Simulation summary

Within harmonic transition-state theory on r²SCAN+rVV10//rev-vdW-DF2, MoF6* → MoF5* + F* on Mo(110) already carrying 14.3 × 10¹⁴ Zn adatoms/cm² (surface cell area 1.12 nm²) (remark: the same calculation in rev-vdW-DF2 missed its lab check on clean surfaces' barriers; DFT didn't follow the whole path; may be too fast, as any rise to the separated fragments isn't counted) is found to have a log10 of the forward rate constant in s⁻¹ (200 °C) of 3.5, a log10 of the forward rate constant in s⁻¹ (300 °C) of 5.0, a log10 of the forward rate constant in s⁻¹ (400 °C) of 6.0 and a log10 of the reaction probability per collision from the gas (300 °C) of 0.0.
Within harmonic transition-state theory on rev-vdW-DF2, AlCl2I* → AlClI* + Cl* on the Al-terminated Al3Ta(110) surface (remark: this method missed its lab check on barriers) is found to have a log10 of the forward rate constant in s⁻¹ (200 °C) of 8.0, a log10 of the forward rate constant in s⁻¹ (300 °C) of 8.8, a log10 of the forward rate constant in s⁻¹ (400 °C) of 9.5, a log10 of the backward rate constant in s⁻¹ (300 °C, per site at unit coverages) of 12.1 and a log10 of the reaction probability per collision from the gas (300 °C) of 0.0.
O vacancy in a-InGaZnO4 (quench rate 270 K/ps) (168-atom supercell, sample 8, EF at the CBM, referenced to ½O2) was studied in HSE06 (relaxed in HSE06) (remark: a learned potential made the glass; not checked against measurements; corrected for the glass's own relaxation), where its lowest formation energy plus long-range migration barrier (charge +2) equals 3.68 eV.
tetragonal (P42/nmc) HfO2 with Sm on 6.25% of the cation sites and compensating vacancies on 1.56% of the O sites (stress-free, one quasi-random Hf30Sm2O63 cell) was studied in hybrid DFT (HSE06) (remark: not checked against measurements; the tetragonal cell is distorted, and is tetragonal only on average; 4f levels left out), where its calculated band gap (counting any defect levels) equals 6.1 eV.
an isolated system of one neutral magnesium atom and one neutral strontium atom (lowest-energy electronic solution found) was studied in scalar-relativistic r²SCAN, where its highest occupied orbital energy (3 Å apart) equals -3.14 eV, its highest occupied orbital energy (3.25 Å apart) equals -3.21 eV, its highest occupied orbital energy (3.5 Å apart) equals -3.28 eV and its highest occupied orbital energy (3.75 Å apart) equals -3.35 eV.
the unimolecular decomposition of the isolated P(OH)2 cation to P(OH) + OH⁺ was studied in ωB97M-V//ωB97X-D3(BJ) (remark: not checked against measurements), where its dissociation energy at 0 K equals 10.11 eV.
Within LAK on r²SCAN geometries, an In atom (neighbours O at 2.11, 2.12, 2.15 and 2.16 Å; nearest metal Zn at 3.28 Å; 2.1 Å from the defect) with the most spin in its sphere at an O vacancy holding one H (charge 0; as H on metal; the missing O was bonded to 3 In; nearest metals In at 2.0 Å, In at 2.1 Å, In at 2.1 Å, Ga at 3.5 Å and In at 3.8 Å) in amorphous In-Ga-Zn oxide (In:Ga:Zn = 3:1:1) (remark: not checked against measurements; a learned potential made the glass; it may ionize in a larger cell; the isotropic part lacks core polarization; this form is never the stable one in HSE06) is found to have an isotropic ¹¹⁵In hyperfine coupling of 4831 MHz, a principal ¹¹⁵In hyperfine value (smallest in size) of 4747 MHz, a principal ¹¹⁵In hyperfine value (middle in size) of 4756 MHz and a principal ¹¹⁵In hyperfine value (largest in size) of 4990 MHz.
Within r²SCAN-D4//ωB97X-D3(BJ), the gas-phase ion-pair formation e⁻ + GeMeBr3 → GeMeBr2⁺ + Br⁻ + e⁻ (remark: not checked against measurements) is found to have a thermochemical threshold energy at 0 K of 7.52 eV.
dissociative electron attachment to gas-phase RhF2(OH) yielding F⁻ and RhF(OH) was studied in CCSD(T)//ωB97X-D3(BJ) (remark: not checked against measurements), where its thermochemical threshold energy at 0 K equals -0.31 eV.
Pca2₁ Hf0.5Zr0.5O2 with 6.25% Ca on cation sites, compensated by vacancies on 3.12% of O sites (unstressed, one Hf15Zr15Ca2O62 special quasi-random structure, single-domain, long axis labelled 1, positive 3 along the polarization relative to the fluorite parent phase) was studied in hybrid DFT (HSE06) (remark: not checked against measurements), where its piezoelectric constant e33 equals -0.95 C/m², its piezoelectric constant e31 equals -1.25 C/m², its piezoelectric constant e32 equals -1.45 C/m², its piezoelectric constant e15 equals -0.23 C/m² and its piezoelectric constant e24 equals 0.51 C/m².
Within harmonic transition-state theory on r²SCAN+rVV10//rev-vdW-DF2, CH2OH* → CHOH* + H* on Ru(0001) already carrying 3.9 × 10¹⁴ O adatoms/cm² (surface cell area 1.02 nm²) (remark: the same calculation in rev-vdW-DF2 missed its lab check on clean surfaces' barriers) is found to have a log10 of the forward rate constant in s⁻¹ (200 °C) of 8.8, a log10 of the forward rate constant in s⁻¹ (300 °C) of 9.5, a log10 of the forward rate constant in s⁻¹ (400 °C) of 10.1 and a log10 of the backward rate constant in s⁻¹ (300 °C, per site at unit coverages) of 7.0.
Rh on Nb's site in amorphous Ni60Nb40 (mean over sites) was studied in DFT (r2SCAN) (remark: not checked against measurements; a learned potential made the glass; only 2 sites gave a value), where its substitution energy (against bulk Rh and bulk Nb) equals -0.34 eV.
An interstitial As atom in diamond cubic Si in Fd-3m was studied in hybrid DFT (HSE06) (remark: a lower state may be missing; this method missed its lab check), where its highest stable charge equals 1 e and its lowest stable charge equals -1 e.
the fcc Rh(001) / fcc Ir(001) junction (listed from the bottom up, strained by up to 0.6%, close-packed rows parallel) was studied in PBEsol + Landauer transport (remark: the same calculation in r2SCAN missed its lab check; an idealized interface), where its specific resistance equals 0.0625 fΩ m², its mean electron reflection probability (incident from the lower Rh) equals 16.8 %, its mean electron reflection probability (incident from the upper Ir) equals 7.31 % and its Landauer conductance per area equals 1.928 ×10¹⁵ S/m².
SiBr2Cl* → SiBrCl* + Br* on C49 TiSi2(021) (Si-terminated, a < c < b setting) was studied in rev-vdW-DF2 (remark: not checked against measurements), where its reaction energy (each species adsorbed separately) equals -0.74 eV.
Within DFT (r2SCAN), an O atom (bonded to 3 Ga; 3.25 Å from the defect) at an O vacancy (charge +2; the missing O was bonded to 1 In and 2 Ga; nearest metals Ga at 2.4 Å, In at 2.5 Å, Ga at 2.9 Å, Ga at 2.9 Å and Ga at 3.3 Å) in a-InGaZnO (In:Ga:Zn = 1:4:1) (remark: not checked against measurements; a learned potential made the glass; without the cell's charged background, about 0.2 eV higher per unit of positive charge; with the core hole its sign may differ) is found to have an initial-state O 1s binding-energy shift (relative to its element's mean in the defect-free film) of -0.34 eV and an initial-state O 1s binding-energy shift (relative to the same atom without the defect) of 0.43 eV.
An F atom (in C2H2F3O2; bonded to C; one of 3 alike) of reacted CF3COOH (turned into C2H2F3O2 (with H from the slab, on Si)) on (100)-oriented Si0.5Ge0.5 in the 2×1 dimer reconstruction with one chemisorbed H at every dimer atom (0.82 nm⁻² coverage) was studied in r²SCAN+rVV10 (remark: one random arrangement of the alloy; other products may be lower), where its bond length F-C equals 1.34 Å and its height above the adsorbate-free surface's top heavy atom equals 3.8 Å.
Within HSE06 ΔSCF on r²SCAN geometries, S incorporated on the Si sublattice in 4H-CSi (4H polytype, charge 0, on the Si site with 4 C at 1.88 to 1.89 Å, atom: C with 3 Si at 1.77 to 1.78 Å, 2.5 Å from the defect) (remark: such values missed their lab check) is found to have a core-level C 1s binding-energy shift (relative to the same site in the perfect crystal) of -2.11 eV and a core-level C 1s binding-energy shift (relative to the mean over C's sites in the perfect crystal) of -2.14 eV.
Within DD-PBE0, molecular H2 at an interstitial site in a-In-Zn-O (In:Zn atomic ratio 1:2) (remark: a learned potential made the glass; not checked against measurements) is found to have a standard deviation over sites beside voids of the lowest single-hop barrier (charge 0, from H2 to one H on metal and a hydroxyl) of 0.09 eV and a standard deviation over sites beside voids of the lowest single-hop barrier (charge 0, H2 moves to another place) of 0.25 eV.
the gas-phase dissociative electron attachment e⁻ + Mo(NtBu)Br2 → Mo(NtBu)Br + Br⁻ was studied in B2GP-PLYP-D3(BJ)//ωB97X-D3(BJ) (remark: not checked against measurements), where its thermochemical threshold energy at 0 K equals 0.55 eV.
Interstitial Au in β-Si3N4 in P63/m (charge 0, spin 1/2, about C3h symmetry) was studied in r²SCAN on HSE06 geometries, where its net spin on all the Au atoms equals 0.43 electrons, its net spin on all the N atoms equals 0.51 electrons and its net spin on all the Si atoms equals 0.06 electrons.
La–Al co-doped polar o-phase Hf0.5Zr0.5O2 (Pca2_1) with La on 3.12% and Al on 3.12% of cation sites, compensated by vacancies on 1.56% of O sites (zero stress, one Hf15Zr15LaAlO63 SQS supercell, coherent switching, oxygen moving across the cation planes, Pbcm pathway) was studied in DFT (LDA) (remark: not checked against measurements), where its switching barrier equals 138.5 meV per formula unit, its energy of the reversed state relative to the start, with the dopants left in place equals 3.8 meV per formula unit and its spontaneous polarization (half the charge switched along c) equals 67.5 μC/cm².
Within optB88-vdW on rev-vdW-DF2 geometries, an ordered monolayer of the thiol C6HF5S (R-SH → RS* + H*, R = pentafluorophenyl, H* on a surface anion) on uncoated Cu2O(111) substrate (2.15 molecules/nm², 2 per cell) (remark: not checked against measurements; a non-stoichiometric surface may be more stable; includes a rearrangement of the surface) is found to have a reaction energy per molecule (from the uncoated surface and the gas, negative if favourable) of -2.41 eV.
Within harmonic transition-state theory on optB88-vdW//rev-vdW-DF2, the surface reaction Al(CH3)(ads) + H(ads) → Al(ads) + CH4(ads) on Co(0001) (remark: the same calculation in rev-vdW-DF2 missed its lab check on barriers) is found to have a log10 of the forward rate constant in s⁻¹ (200 °C, per site at unit coverages) of -8.2, a log10 of the forward rate constant in s⁻¹ (300 °C, per site at unit coverages) of -4.6, a log10 of the forward rate constant in s⁻¹ (400 °C, per site at unit coverages) of -2.0 and a log10 of the backward rate constant in s⁻¹ (300 °C, per site at unit coverages) of 0.3.
F5Nb2 in Im-3m was studied in RPBE//rev-vdW-DF2 (remark: not checked against measurements; has imaginary modes; open d shells are described poorly without a U), where its formation energy equals -2.6 eV per atom.
the second intermediate in the aqueous cleavage of the Si-Si bond of Si(OH)3-SiH3 (a cluster model of silicon) by OH⁻ (no further explicit waters, etchant at 1 mol/L, associative path; at this point: with the bond broken and a new group on the center) was studied in ωB97M-V/SMD//B3LYP-D4, where its intrinsic atomic orbital charge on the central Si equals 1.95 e and its intrinsic atomic orbital charge on the leaving Si equals -0.29 e.
Randomly distributed substitutional P on Ta sites in Ta in Im-3m (6.0 defects per 100 lattice sites, static lattice, directionally averaged) was studied in LDA + Kubo-Greenwood on PBEsol geometries (remark: not checked against measurements), where its residual resistivity equals 42.4 μΩ cm and its residual resistivity per defect concentration equals 7.1 μΩ cm per % of sites.
A Zn atom (neighbours O at 1.91, 1.93, 1.99 and 2.05 Å; nearest metal Ga at 2.87 Å) in a-InGaZnO (In:Ga:Zn = 1:3:6) (melt-quench model no. 4, without defects) was studied in LAK ΔSCF on r²SCAN geometries (remark: not checked against measurements; a learned potential made the glass), where its core-level Zn 2p binding-energy shift (relative to its element's mean in the defect-free film) equals -0.40 eV.
the [Al(HO2)(H2O)5]2+ cation in aqueous media (octahedral, singlet, ligand bound by 1 O, protonated at O; ligand, in any protonation state: peroxide) was studied in ωB97M-V/SMD//B3LYP-D4 with no outer waters, where its Wiberg bond order from Al to the ligand's O equals 0.51, its lowest Wiberg bond order from Al to water equals 0.35 and its highest Wiberg bond order from Al to water equals 0.37.
layered hexagonal (held flat) AlN with Gd on 16.7% of the cation sites (clamped to the wurtzite phase's (0001) plane at -3% biaxial strain, one quasi-random Al40Gd8N48 cell) was studied in r²SCAN+rVV10, where its mean Bader charge of Al equals 2.48 e, its mean Bader charge of Gd equals 1.92 e and its mean Bader charge of N equals -2.38 e.
Within ωB97M-V/SMD//B3LYP-D4 with no outer waters, the [La(C2H4NO2)(H2O)8]2+ cation in aqueous media (tricapped trigonal prismatic, singlet, ligand bound by 1 carboxyl O; ligand, in any protonation state: glycinate) is found to have an intrinsic atomic orbital charge on La of 1.71 e, an intrinsic atomic orbital charge on the glycinate ligand of -0.58 e, a mean intrinsic atomic orbital charge per water ligand of 0.11 e and an intrinsic atomic orbital charge on the most positive H of 0.426 e.
Within DFT-PBEsol, Sc-doped wurtzite AlN with Sc on 8.33% of cation sites ((0001)-oriented film at -1% biaxial strain, single Al44Sc4N48 special quasirandom structure) (remark: the same calculation in r2SCAN+rVV10 missed its lab check) is found to have an optical permittivity perpendicular to c of 4.74 and an optical permittivity along c of 5.00.